First-principles data

1. interstitial H near the interface of SiO2 on Si0.5Ge0.5(001) strained to Si, 0.4 Å into the amorphous SiO2 from interface 1, bonded to 1 Si at charge +1, bonded to 1 Si at charge -1, Fermi level at the VBM of Si0.5Ge0.5, against H2 molecules: HISS (remark: one site in one model; not checked against measurements) formation energy of the +1 charge state -0.26 eV